DFT results

formula  symmetry  case  functional  remark  result
free-standing (110) slab of monoclinic (P21/c) HfO2 with 8 cation layers  -  surface oxygen replaced by fluorine (2 F per O), 3 O exchanged per side per 38 Å²  r²SCAN+rVV10  not checked against measurements; the k-mesh can miss a band edge  ionisation energy (mean of both faces) 9.98 eV; electron affinity (mean of both faces) 5.18 eV; calculated band gap (counting any surface states) 4.80 eV
monoclinic As2Se3  P21/c  interstitial B  hybrid DFT (HSE06)  a lower state may be missing; this method missed its lab check on levels  emission width at 300 K (hole capture at charge 0) 0.39 eV
gas-phase reaction GeF4(NHMe2) → GeF4 + HNMe2  -  -  CCSD(T)//PBE0-D3(BJ)  not checked against measurements  bond dissociation enthalpy at 298 K 93.6 kJ/mol
a free-standing (0001) film of 2 cation layers cut from wurtzite (P63mc) AlN  -  bare, faces named by its polarization as cut  r²SCAN+rVV10  not checked against measurements; the film left that phase as it relaxed, and what it became depends on the search; the k-mesh can miss a band edge  ionisation energy (polarization's positive face) 6.00 eV; ionisation energy (polarization's negative face) 6.00 eV; electron affinity (polarization's positive face) 1.52 eV; electron affinity (polarization's negative face) 1.52 eV; calculated band gap (counting any surface states) 4.48 eV
O vacancy near the amorphous HfO2/amorphous SiO2 interface  -  a-SiO2 side, 3.1 Å from interface 1, site with 2 Si nearest neighbors  hybrid DFT (HSE06)  one site in one model  net spin moment (charge state 0) 0.00 μB; shortest distance across the vacancy, Si-Si (charge state 0) 2.58 Å
Pt diffusion within the Σ5 symmetric tilt grain boundary with (210) boundary plane and [001] tilt axis in fcc Cu  -  -  RPBE  the same calculation in r2SCAN missed its lab check  segregation energy from its most stable site in bulk Cu (negative if bound) -0.21 eV
amorphous hydrogenated silicon with 10 at.% hydrogen content (simulated as H12Si108)  -  one CH4 molecule, lowest-energy interstitial site of one cell, centre 2.25 Å from the nearest pristine host atom, shortest nonbonded contact H···H 2.07 Å, static configuration  r²SCAN+rVV10  a learned potential made the glass  harmonic wavenumber of the guest with the glass held still (13th highest mode) 200 cm-1; harmonic wavenumber of the guest with the glass held still (14th highest mode) 160 cm-1; harmonic wavenumber of the guest with the glass held still (15th highest mode) 110 cm-1
amorphous SiO2 with 4.1 OH per nm²  -  reaction O-H* + SiMe3(NHSiMe3) → O-SiMe3* + SiMe3(NH2) (SiMe3(NHSiMe3) = hexamethyldisilazane), 1.45 nm² cell  optB88-vdW//r²SCAN+rVV10  not checked against measurements; one patch of a glass that a learned potential made; the reference surface relaxed to a lower form; the slab has a lower form  reaction energy (from the separated reactants to the adsorbed products) -1.69 eV; reaction energy (from the separated reactants to the separated products) -0.82 eV; desorption energy of the gaseous product 0.87 eV
amorphous indium zinc oxide with an atomic In:Zn ratio of 1:5  -  O atom (bonded to 1 In and 3 Zn; 3.20 Å from the defect) at an O vacancy holding one H (charge +1; as H on metal; the missing O was bonded to 4 Zn; nearest metals Zn at 1.9 Å, Zn at 2.0 Å, Zn at 2.0 Å, Zn at 2.8 Å and Zn at 3.1 Å)  DFT (r2SCAN)  such values missed their lab check; a learned potential made the glass  quadrupole coupling C_Q of ¹⁷O 6.19 MHz; field-gradient asymmetry η 0.29
HCN* on ScSi(010) (Sc/Si termination, cell with c < a < b)  -  -  r²SCAN+rVV10//rev-vdW-DF2  the same calculation in rev-vdW-DF2 missed its lab check on binding energies  harmonic free energy of adsorption at 10 Pa (200 °C) -0.70 eV; harmonic free energy of adsorption at 10 Pa (300 °C) -0.46 eV; harmonic free energy of adsorption at 10 Pa (400 °C) -0.22 eV
clean Ru(0001)  -  TaCl5 adsorbed, slab cell with a surface area of 1.01 nm²  transition-state theory on r²SCAN+rVV10  -  Arrhenius activation energy of molecular desorption (250 °C) 3.98 eV; log10 of the prefactor of molecular desorption in s⁻¹ (250 °C) 17.7; log10 of the rate constant of molecular desorption in s⁻¹ (150 °C) -29.7; log10 of the rate constant of molecular desorption in s⁻¹ (250 °C) -20.6; log10 of the rate constant of molecular desorption in s⁻¹ (350 °C) -14.5; log10 of the rate constant of molecular desorption in s⁻¹ (450 °C) -10.1
low-density a-InGaZnO4 (ρ = 5.24 g/cm³)  -  In atom (bonded to 5 O; 3.43 Å from the defect) at an O vacancy holding one H (charge -1; as H on metal; the missing O was bonded to 2 In and 1 Zn; nearest metals In at 1.6 Å, In at 1.8 Å, Zn at 2.2 Å, Zn at 2.6 Å and In at 3.4 Å)  DFT (r2SCAN)  not checked against measurements; a learned potential made the glass; metals trap two of the electrons, and in HSE06 such forms are almost never as stable as charge +1; without the cell's charged background, about 0.2 eV higher per unit of positive charge; with the core hole its sign may differ  initial-state In 1s binding-energy shift (relative to its element's mean in the defect-free film) 0.01 eV; initial-state In 1s binding-energy shift (relative to the same atom without the defect) 0.01 eV